Calculated properties

Ca4PtGa [#15] | DFT-r2SCAN | total spin magnetic moment with spin-orbit coupling 0.23 μB per formula unit
Cs2Pa3UO12 [#166] | DFT-r2SCAN | total spin magnetic moment with spin-orbit coupling 0.57 μB per formula unit
K2PuOs3O12 [#5] | DFT-r2SCAN | total spin magnetic moment with spin-orbit coupling 0.35 μB per formula unit
Ti4WAl3 [#123] | DFT-r2SCAN | total spin magnetic moment with spin-orbit coupling 0.43 μB per formula unit
Ba3Pt2O7 [#9] | DFT-r2SCAN | total spin magnetic moment with spin-orbit coupling 0.86 μB per formula unit
Sc6PtGa2 [Immm] | DFT-r2SCAN | total spin magnetic moment with spin-orbit coupling 0.51 μB per formula unit
Fe3W(PO4)6 [#146] | r2SCAN+U | total spin magnetic moment with spin-orbit coupling 8.00 μB per formula unit
Ti4Ir2Pt3 [C2/m] | DFT-r2SCAN | total spin magnetic moment with spin-orbit coupling 1.30 μB per formula unit
Sc3IrO [#167] | DFT-r2SCAN | total spin magnetic moment with spin-orbit coupling 0.55 μB per formula unit
NbI2Cl5 [#107] | r2SCAN+rVV10 | total spin magnetic moment with spin-orbit coupling 0.20 μB per formula unit
YTi2Sn [#63] | DFT-r2SCAN | total spin magnetic moment with spin-orbit coupling 0.36 μB per formula unit
TlAg3F7 [Cm] | DFT-r2SCAN | total spin magnetic moment with spin-orbit coupling 0.96 μB per formula unit
Ba4PtSn [C2/c] | DFT-r2SCAN | total spin magnetic moment with spin-orbit coupling 0.37 μB per formula unit
Ce3Th3O11 [Pm] | r2SCAN+U | total spin magnetic moment with spin-orbit coupling 1.97 μB per formula unit
Ni3Pt2 [#11] | DFT-r2SCAN | total spin magnetic moment with spin-orbit coupling 2.91 μB per formula unit
Sc6Au2CO [#225] | DFT-r2SCAN | total spin magnetic moment with spin-orbit coupling 1.38 μB per formula unit